Simulation summary

| compound | space group | case | method | distance between Rh and its nearest neighbor P in the -2 charge state [Å] | distance of the Rh atom from the lattice site, charge -2 [Å] |
|---|---|---|---|---|---|
| InAl3P4 | P-43m | Rh on In's site, an ordered alloy | r²SCAN | 2.34 | 0.15 |